First-principles data

According to hybrid DFT (HSE06), H7LaMg2 (space group P41212, no. 92) has a calculated Eg^dir of 3.75 eV and a calculated band gap including spin-orbit coupling of 3.41 eV.

According to r2SCAN+rVV10, La2Na3PuS6 (space group C2/m, no. 12) has a mean Bader basin volume V_Bader of Na of 9.5 Å^3, a mean Bader basin volume V_Bader of La of 21.0 Å^3, a mean Bader basin volume V_Bader of Pu of 20.6 Å^3 and a mean Bader basin volume V_Bader of S of 33.9 Å^3.

At the r2SCAN+U level, Ca15Ir4NiO24 (space group P2, no. 3) shows a volume scaling exponent of the magnetic moment of 0.16 and a bulk modulus (K) of 120 GPa.

According to DFT (r2SCAN), AgCaPdSr (space group Amm2, no. 38) has a shortest Pd–Ag bond length of 2.80 Å, a shortest Ca–Ag bond length of 3.12 Å and a shortest Sr–Pd bond length of 3.17 Å.

At the DFT (r2SCAN) level, Mg6ScY3 (space group P21/m, no. 11) shows a shear modulus G of 25.6 GPa, a tensile modulus of 64.3 GPa, a Poisson ratio (ν) of 0.26, a density of 2.95 g/cm3, a bulk modulus (K) of 43.9 GPa and an elastic anisotropy index Aᵁ of 3.0.

According to DFT (r2SCAN), CaNi5P3 (space group Cmcm, no. 63) has a ρλ product along the least favorable axis of 27.8 ×10⁻¹⁶ Ω m².

At the DFT (r2SCAN) level, Ag4Li2Pd3 (space group C2/m, no. 12) shows an intraband plasma frequency of 5.25 eV, a √⟨v_F²⟩ of 7.57 ×10⁵ m/s, a ρ0λ product of 14.4 ×10⁻¹⁶ Ω m², a min. plasma freq. of 4.86 eV, a maximum plasma energy ħω_p of 5.65 eV and a ρ × λ (best axis) of 12.9 ×10⁻¹⁶ Ω m².

At the DFT (r2SCAN) level, LaNi2Zn10 (space group Fmmm, no. 69) shows a volume per atom of 15 Å³/atom.

At the DFT (r2SCAN) level, Hf3MgRh4 (space group R-3m, no. 166) shows an average imaginary part of the interband relative permittivity (800–2500 nm) of 19.

According to DFT (r2SCAN), GaIr2Ni5 (space group Fmmm, no. 69) has a real part of the dielectric constant at a wavelength of 633 nm of -11 and an imaginary permittivity ε″ at 633 nm of 27.

At the r2SCAN+U level, AgCuF4 (space group I4/mcm) shows a Vzz(F) of -9.73 ×10²¹ V/m² and an electric field gradient asymmetry η at the fluorine nucleus of 0.79.

At the DFT (r2SCAN) level, HfMn3Rh4 (space group Im-3m) shows an elastic stiffness constant C11 of 279 GPa, an elastic stiffness constant C12 of 137 GPa and an elastic stiffness constant C44 of 98.7 GPa.

According to r2SCAN+U+rVV10, Br8Sn2TlV (space group P-1, no. 2) has a saturation magnetic polarisation Js of 0.062 T.

According to r2SCAN+rVV10, C12H14BrCuN2 (space group P-1, no. 2) has a me* of 3.90 mₑ.

According to DFT (r2SCAN), AuLaOSe (space group Cmme, no. 67) has an unsigned quadrupole coupling constant (QCC) of O of 0.191 MHz, a max. NQR freq. (O) of 0.054 MHz, a Vzz(Se) of -24.0 ×10²¹ V/m² and an electric field gradient asymmetry η at the selenium nucleus of 0.61.

At the DFT (r2SCAN) level, ZrTiNb4 (space group P2/m) shows a lightness (L*) of 81, a CIELAB a* of 3, a b* of 4 and a chroma (C*ab) of 5.

At the r2SCAN+rVV10 level, Y2ZrSb3 (space group I4/mmm) shows a lightness (L*) of 70, a CIELAB a* of -1, a b* of -2 and a chroma (C*ab) of 2.

According to DFT (r2SCAN), V6IrSn (space group Pm-3) has a 3d orbital population per V atom (occupied states) of 4.0, an EF-referenced center of mass of the occupied V 3d partial DOS of -1.72 eV, a 5d orbital population per Ir atom (occupied states) of 7.8, an EF-referenced center of mass of the occupied Ir 5d partial DOS of -3.86 eV, a 5s orbital population per Sn atom (occupied states) of 1.3 and an EF-referenced center of mass of the occupied Sn 5s partial DOS of -8.95 eV.

According to DFT (r2SCAN), F6IrTl (space group R-3, no. 148) has a m*_DOS (electrons) of 3.2 mₑ, a Nc at 300 K of 1.5e+20 cm⁻³, a ΔE to next CB (same spin) of 0.08 eV, a ΔE from CBM to opposite-spin CBM of 2.77 eV, a hole effective mass mh* of 8.8 mₑ and a hole DOS effective mass of 7.0 mₑ.

According to DFT (r2SCAN), Ta2CuGa3 (space group P63/mmc) has a calculated band gap including spin-orbit coupling of 0.00 eV.

According to r2SCAN+rVV10, AgAsGa2Se2 (space group I-4m2, no. 119) has a mean Bader basin volume V_Bader of Ag of 23.3 Å^3, a mean Bader basin volume V_Bader of Ga of 15.6 Å^3, a mean Bader basin volume V_Bader of As of 28.2 Å^3 and a mean Bader basin volume V_Bader of Se of 30.2 Å^3.

At the DFT (r2SCAN) level, AuCa6Zn (space group I4/mmm, no. 139) shows a Vzz(Zn) of -1.17 ×10²¹ V/m², an electric field gradient asymmetry η at the zinc nucleus of 0.00, an unsigned quadrupole coupling constant (QCC) of Zn of 3.45 MHz and a max. NQR freq. (Zn) of 1.03 MHz.

At the r2SCAN+U+rVV10 level, I6Rb2TlV (space group R-3, no. 148) shows a valence-band hole effective mass within the ab plane of 3.5 mₑ and a hole effective mass along [001] of 3.0 mₑ.

According to r2SCAN + spin-orbit coupling, AgBaSe3Y (space group P21/m, no. 11) has a r2SCAN+SOC band gap of 1.22 eV.